Formula & Symmetry & Case & Method & Remark & Result \\
\hline
amorphous In-Ga-Zn oxide (In:Ga:Zn = 5:1:6) & - & O atom (neighbours Ga at 1.82 Å (which has 4 O), Zn at 1.90 Å (4 O), In at 2.16 Å (5 O); 2.71 Å from the defect) at interstitial H (charge -1; as H on metal; nearest metals Zn at 1.7 Å, Zn at 1.7 Å, Ga at 2.8 Å, Zn at 3.0 Å and In at 3.1 Å) & r2SCAN meta-GGA & not checked against measurements; a learned potential made the glass; usually not the lowest form at this charge; without the cell's charged background, about 0.2 eV higher per unit of positive charge; with the core hole its sign may differ & O 1s binding energy shift in the initial-state approximation, relative to the O mean in the pristine film -0.39 eV; initial-state oxygen 1s core-electron binding energy minus that of the same atom without the defect -0.37 eV \\
gaseous La(SH)3 & - & name: tris(sulfanyl)lanthanum & r²SCAN-D4//ωB97X-D3(BJ) & not checked against measurements & ionisation energy (vertical) 8.67 eV; adiabatic ionization energy 8.16 eV; vertical electron affinity (VEA) 1.15 eV; adiabatic electron affinity 1.34 eV; vertical detachment energy (VDE) of the anion 1.66 eV \\
pristine TiN(100) against an amorphous SiO₂ surface carrying 4.1 OH groups per nm² & - & initial uptake of RuO4 after the inhibitor 1,3-dimethylimidazol-2-ylidene (100 Pa; a layer with a one-molecule gap in each cell wherever it stays, which leaves SiO2 with none), precursor at 10 Pa & transition-state theory on r²SCAN+rVV10 (no better than guessing on published processes) & this method missed its lab check on sticking probabilities; first steps on ideal surfaces, not a film's selectivity; one patch of a glass that a learned potential made; the limits are for a further step that takes 1 s or no time; the slab has a lower form; this approach missed its lab check on selectivity; uptake on SiO2 may be too high; uptake on TiN(100) may be too high & lower limit of log10(uptake rate on TiN(100) / uptake rate on SiO₂) at 150 °C 11.3; lower limit of log10(uptake rate on TiN(100) / uptake rate on SiO₂) at 250 °C 10.0; lower limit of log10(uptake rate on TiN(100) / uptake rate on SiO₂) at 350 °C 9.1; upper limit of the base-10 logarithm of the uptake rate on TiN(100) relative to SiO₂ at 150 °C 23.4; upper limit of the base-10 logarithm of the uptake rate on TiN(100) relative to SiO₂ at 250 °C 22.0; upper limit of the base-10 logarithm of the uptake rate on TiN(100) relative to SiO₂ at 350 °C 21.1 \\
cubic molybdenum & Im3̄m, #229 & bismuth on the molybdenum sublattice at the γus configuration for (112) slip by 1/2[111̄] & PBEsol on r²SCAN geometries & not checked against measurements & E_seg at the site nearest the fault plane, negative for binding -1.241 eV \\
unsupported 6-cation-layer (010) slab cleaved from ferroelectric o-HfO₂ (Pca21) & - & polar axis c, with 2 × (O replaced by NH) on each face per 26 Å² cell & r²SCAN+rVV10 & not checked against measurements & mean cation q_Bader (cation layer 1 from the surface, two-face average) 2.52 e; mean cation q_Bader (cation layer 2 from the surface, two-face average) 2.63 e; mean cation q_Bader (cation layer 3 from the surface, two-face average) 2.66 e \\
Si dangling bond (back-bonded to two Ge and one Si) near the HfO₂/SiO₂/Si₀.₇₅Ge₀.₂₅(001) interface with Si₀.₇₅Ge₀.₂₅ strained to Si & - & 0.6 Å into the Si0.75Ge0.25 from interface 4, the lower (001) face of Si0.75Ge0.25 against SiO2, total charge 0, reaction: Si-H + NH3 → Si-NH2 + H2 & HSE06 hybrid DFT & one path at one site in one model; the bonds that change differ from those named; an end point may not be fully relaxed; not checked against measurements & ΔEIS relative to a lone neutral passivated DB and NH₃ gas 0.78 eV \\
reaction Ru(Me-amd)2(CO)2* + H* → Ru(Me-amd)(CO)2* + HMe-amd* on Ru(0001) precovered with 5.0 H per nm² & - & 1.59 nm² cell, HMe-amd: N,N'-dimethylacetamidine, Me-amd: N,N'-dimethylacetamidinate & harmonic transition-state theory on rev-vdW-DF2 & this method missed its lab check on clean surfaces' barriers; the saddle has no imaginary mode on a rigid slab; the search may have missed a lower arrangement of the layer; the barrier may be too low, as DFT didn't follow the whole path; DFT didn't follow the whole path; may be too fast, as any rise to the separated fragments isn't counted & log10(kf/s⁻¹) at 200 °C, per site at unit coverages 5.4; log10(kf/s⁻¹) at 300 °C, per site at unit coverages 6.8; log10(kf/s⁻¹) at 400 °C, per site at unit coverages 7.8 \\
N_O in a-InGaZnO₄ & - & at an O site originally bonded to Ga at 1.82 Å, In at 2.10 Å, In at 2.11 Å & DD-PBE0 & a learned potential made the glass; not checked against measurements, and a related check on crystals missed; a single hole may be bound too weakly; one site in one model & effective U of the defect 1.23 eV \\
wurtzite-type GaN with scandium on 16.7% of the cation sites, segregated to every second (0001) plane & - & stress-free, Ga40Sc8N48 cell, uniform polarization reversal through the layered hexagonal structure & DFT-LDA & not checked against measurements & activation barrier for ferroelectric switching 332.7 meV per formula unit; relative energy of the reversed state (initial state = 0, dopants not redistributed) 0.2 meV per formula unit \\
nitrogen incorporated in place of oxygen in an amorphous oxide of In, Ga and Zn in the atomic ratio 2:3:1 & - & at an O site originally bonded to Ga at 1.84 Å, Ga at 1.87 Å, In at 2.07 Å, Fermi level at the conduction band minimum, against ½N2 and ½O2 & HSE06 hybrid DFT & a learned potential made the glass; not checked against measurements, and a related check on crystals missed; one site in one model & defect formation energy E^f[X^q] for q = +1 6.26 eV; defect formation energy E^f[X^q] for q = -1 3.54 eV \\
gas-phase ion-pair formation e⁻ + SiMe3(NCO) → SiMe3⁺ + NCO⁻ + e⁻ & - & - & PBE0-D3(BJ)//ωB97X-D3(BJ) & not checked against measurements & thermodynamic threshold energy at 0 K 8.06 eV \\
reaction chain-C6* → CCCC* + C2* on Si-terminated PtSi(011) (axes b < a < c) & - & chain-C6: a chain of bare carbon atoms & r²SCAN+rVV10//rev-vdW-DF2 & not checked against measurements & ΔrE for separately adsorbed species 0.77 eV \\
B-tantalum(V) oxide & - & Ta-site Ru & G0W0@r²SCAN + r²SCAN relaxation energies & less sure for a partly filled d or f shell; a charge may not be stable; the host's gap is unsure; not converged with the cell's size; not checked against measurements & charge-state transition level (2+/3+) referenced to the VBM 0.69 eV \\
amorphous Ga-Zn oxide (Ga:Zn = 2:1) & - & Ga atom (neighbours O at 1.86, 1.90 and 1.99 Å; H at 1.57 Å; nearest metal Ga at 3.06 Å; 1.57 Å from the defect) at an O vacancy holding two H (charge 0; as two H on metals; the missing O was bonded to 3 Ga; nearest metals Ga at 1.6 Å, Ga at 2.2 Å, Ga at 3.1 Å, Zn at 3.2 Å and Ga at 3.3 Å) & LAK ΔSCF on r²SCAN geometries & not checked against measurements; a learned potential made the glass & Ga 2p core-level shift (CLS) from the mean Ga binding energy in the pristine film 0.09 eV \\
orthorhombic molybdenum mononitride & Pnma, #62 & Si in an interstitial position & optB86b-vdW on r²SCAN geometries & not checked against measurements; the perfect host can distort, which makes this less sure & dissolution energy of Si, referenced to bulk Si 6.30 eV \\
cobalt acetylacetonate, Co(acac)2, on clean Cu(111) & - & coverage 0.67 per nm², intact & rev-vdW-DF2 & the same calculation in r2SCAN+rVV10 missed its lab check & adsorbate binding energy Eb (more negative = stronger binding) -2.12 eV \\
the aqueous cleavage of the Si-F bond of Si(OH)3-F by water (helped by NH3) & - & 3 further explicit waters, etchant at 1 mol/L, associative path & PBE0-D3(BJ)/SMD//B3LYP-D4 & this method missed its lab check; the change with temperature is unreliable & log10 of the per-bond transition state theory rate in s⁻¹ at 80 °C in 1 M etchant 5.5 \\
gallium monoarsenide & - & Ga-site Mn, charge -1, 5 unpaired electrons, no free-carrier scattering, 1e20 defects/cm³ & HSE06 (partly with r²SCAN force constants) + T-matrix and Boltzmann transport & the same calculation in r2SCAN missed its lab check on dopants that give free carriers; the defect's scattering is probably a little low; leaves out scattering by the defect's spin or reorientation & lattice contribution to the thermal conductivity at 200 K 47.1 W/(m·K); lattice contribution to the thermal conductivity at 400 K 25.1 W/(m·K); lattice contribution to the thermal conductivity at 600 K 17.0 W/(m·K) \\
aqueous cleavage of the Si-C bond of Si(OH)3-CH2NH2 (a cluster model of a low-k film, as made or after a plasma) by OH⁻ & - & 3 further explicit waters, etchant at 1 mol/L, associative path & ωB97M-V/SMD//B3LYP-D4 & this method missed its lab check & ΔE‡_elec(gas) contribution to ΔG‡ (25 °C) 148.3 kJ/mol; continuum solvation contribution to the Gibbs energy of activation at 25 °C -40.6 kJ/mol; contribution of the zero-point energy change to the free energy of activation at 25 °C -4.5 kJ/mol; thermal enthalpy term in the activation free energy at 25 °C 1.9 kJ/mol; activation entropy term −TΔS‡ at 25 °C -4.8 kJ/mol \\
Cu₂O(100) with 5.6 bridging OH/nm² (model of native copper oxide) & - & reaction O-H* + Hf(NMe2)4 → O-Hf(NMe2)3* + HNMe2 (Hf(NMe2)4 = tetrakis(dimethylamido)hafnium) at a full inhibitor layer of ethanol (bound by EtOH + OH* → C2H5O* + H2O; 5.6 per nm²), less one molecule per cell,, 1.43 nm² cell & optB88-vdW//r²SCAN+rVV10 & not checked against measurements & ETS relative to the separated reactants 0.26 eV; ETS − EIS, with the adsorbed state as initial state (IS) 1.12 eV; reaction energy from the separated reactants to the adsorbed products -0.18 eV; ΔE_rxn (separated reactants → separated products) -0.30 eV \\
rutile TiO₂ with 2 Ti replaced by Y and 1 oxygen vacancy in a supercell of 16 formula units & - & lowest arrangement found, stress-free, space group P1 & DD-PBE0 on r²SCAN+rVV10 geometries & not checked against measurements; the rutile cell is partly reconstructed; the rutile cell can't hold a distortion that may lower it & theoretical band gap 3.5 eV \\
B at the coincidence interface of Ru(0001) with β-Si3N4(0001) & - & one solute atom per 1.58 nm², matched at 25:3 surface cells, rotated by 30°, Si3N4 strained by 2.6% and 2.6% & RPBE & the same calculation in r2SCAN missed its lab check; an idealized interface, with no sites tried inside the Si3N4 & ΔW_sep per solute atom (Rice-Wang), solute on the Ru fracture surface, negative for embrittlement 0.69 eV \\
amorphous Si3N4 with 4.3 NH2 and 4.3 NH per nm² & - & tris(cyclopentadienyl)lanthanum adsorbed, 1.16 nm² cell & r²SCAN+rVV10 & not checked against measurements; one patch of a glass that a learned potential made; the slab has a lower form & energy of molecular adsorption, with negative values meaning bound -1.56 eV \\
polar orthorhombic (Pca21) ZrO2 with Ge on 3.12% of the cation sites and uncompensated vacancies on 3.12% of the O sites & - & stress-free, one quasi-random Zr31GeO62 cell, uniform polarization reversal through the tetragonal structure & HSE06 on r²SCAN+rVV10 geometries & - & theoretical band gap (at the transition state) 2.3 eV \\
clean (111) facet of Pt & - & tetrakis(dimethylamido)hafnium adsorbed on a full inhibitor layer of (dimethylamino)trimethylsilane (bound by SiMe3(NMe2) → SiC5H14N* + ½ H2; 1.8 per nm²), 1.67 nm² cell, gas at 10 Pa & transition-state theory on optB88-vdW//r²SCAN+rVV10 & not checked against measurements; with estimated vibrations & log10(θ) at adsorption-desorption equilibrium for the intact molecule, 250 °C, reactions ignored -7.0 \\
CH₂NH₂_ads → CHNH₂_ads + H_ads on aluminum-terminated Al₃Ti(110) & - & - & optB88-vdW//rev-vdW-DF2 & the same calculation in rev-vdW-DF2 missed its lab check & ETS − EIS, with the adsorbed reactant as initial state 1.06 eV \\
hexagonal titanium & P6₃/mmc, #194 & randomly distributed Al_Ti substitutional defects, 3.1 per 100 lattice sites & GGA-PBEsol & - & root-mean-square displacement of atoms from their ideal lattice positions 0.03 Å; largest principal strain against the perfect crystal at equal volume (in any cell, uncertain by up to 2 points) 0.4 % \\
reaction CHCC* → CCC* + H* on Si-terminated ZrSi2(021) (axes c < a < b) & - & - & harmonic transition-state theory on rev-vdW-DF2 & this method missed its lab check on barriers & lg(k_fwd/s⁻¹) at 200 °C -0.7; lg(k_fwd/s⁻¹) at 300 °C 1.7; lg(k_fwd/s⁻¹) at 400 °C 3.4; log10 of the reverse rate coefficient in s⁻¹ per surface site at 300 °C, for unit coverages of the reacting species 4.6 \\
a-InGaO (In:Ga = 1:1) & - & In atom (bonded to 5 O; 2.50 Å from the defect) at an O vacancy (charge +2; the missing O was bonded to 4 In; nearest metals In at 2.1 Å, In at 2.2 Å, In at 2.5 Å, In at 2.7 Å and Ga at 3.7 Å) & r2SCAN meta-GGA & such values missed their lab check, which had only other elements; a learned potential made the glass; the sign means little, as η is near 1 & ¹¹⁵In C_Q 212 MHz; electric-field-gradient (EFG) asymmetry η 0.93 \\
interstitial hydrogen in amorphous indium gallium zinc oxide (In:Ga:Zn = 1:4:1) & - & 174-atom sample no. 5 & HSE06 (relaxed in HSE06) & a learned potential made the glass; not checked against measurements; the RPA puts such levels lower in energy & charge transition level ε(+1/-1) below the CBM using the lowest-energy site of each charge state (-1 state restricted to the hydride) -0.62 eV; (+1/-1) charge transition level below the conduction band minimum, between the most stable site of each charge state -0.49 eV \\
near-interface Si dangling bond with two C and one N back-bonds at nitrided SiO₂ on 4H-SiC(112̄0) & - & 0.7 Å into the 4H-SiC from interface 2 & HSE06 hybrid DFT & one site in one model; this method missed its lab check & one third of the trace of the 29Si hyperfine tensor A, atom with the most spin, charge state 0 -722.8 MHz \\
gas-phase dissociative ionization e⁻ + Mo(tBu)F5 → MoF5 + tBu⁺ + 2 e⁻ & - & - & r²SCAN-D4//ωB97X-D3(BJ) & not checked against measurements & thermodynamic threshold energy at 0 K 7.88 eV \\